Simulation summary

PBEsol run on HfCoIrSi2 in Cmme, (110) surface, 7.1 Å film finished: work function Φ = 4.78 eV
revPBE run on Na2MnCl4 in Pbam, (010) surface, 17.6 Å thick film finished: largest on-site spin moment = 4.523 μB
PBE run on potassium aurate in P21/c finished: shear sound speed (polycrystalline) = 1.974 km s⁻¹, Debye temperature from elastic constants = 258.5 K
LDA run on Ga2Al2P3Cl3, (100)-oriented film, ≈10-Å-thick layer with the outermost P substituted by N, indices in the ordered crystal's lattice basis finished: valence band maximum below the vacuum level = 6.64 eV
WC run on CuAuIn2 in Cmmm finished: calculated band gap Eg = 0.00 eV
LDA run on AlBN2, Ge_B in a sheet, 1 of 8 replaced finished: valence band maximum below the vacuum level = 3.54 eV
PBEsol run on cadmium selenide in P63/mmc, (11-20) surface, 6.1 Å thick film finished: E_vac − E_CBM = 5.18 eV; vs experiment: CdSe (hexagonal, P63mc): electron affinity 4.95 eV
GFN1-xTB (tight binding) run on AlInGaAs3 in Cc finished: shear modulus (VRH average) = 21.87 GPa, modulus of elasticity (Hill average) = 57.77 GPa, maximum phonon frequency at Γ (simulation cell) = 377.8 cm^-1
HSE06@PBE run on Sn2GeSeTe2 in P3m1, (11-20) surface, 4.3 Å thick film finished: calculated lowest direct band-gap energy E_dir = 1.615 eV
PBEsol run on Al4C2Si, (11-20) film, about 7 Å thick (on the ordered crystal's own axes) finished: valence band maximum below the vacuum level = 4.14 eV
PBE+D3(BJ) run on 3R-molybdenum diselenide in R3m, P_Se (site 1 of 2), 1-in-24 doping, with -0.75% equibiaxial strain parallel to (0001) finished: length of lattice vector a = 3.259 Å, unit-cell parameter c = 18.70 Å, ⟨d⟩ from the doped site to its 3 NNs = 2.416 Å, change in average atomic volume = -1.985 %
HSE06 run on ordered Mg0.5Zn0.5O in R-3m, V_Zn^{0}, biaxially strained by -1.6% in the (0001) plane ({111} in cubic notation), cell of 28 atoms (remark: doubtful) finished: total magnetic moment per cell = 1.997 μB
PBEsol run on InGa4Al3Sb6As2 in Pm, neutral Sb vacancy (site 6 of 6), 32-atom cell finished: average outward displacement of the defect's nearest neighbors = -0.260 Å, greatest distance moved by any host atom = 0.772 Å
PBEsol run on L12 TiCo3 finished: average Fermi velocity = 2.420 10⁵ m/s, largest on-site spin moment = 1.110 μB
r2SCAN+SOC run on fcc palladium, (001) surface, 17.6 Å thick film finished: calculated band gap Eg = 0.00 eV; vs experiment: bulk Pd (Fm-3m): band gap 0 eV (a metal, no gap)
LDA run on TiMoN2 in P-6m2, V_Mo^{0}, 36-atom cell, chemical potentials of the pure elements finished: ΔEf = 3.34 eV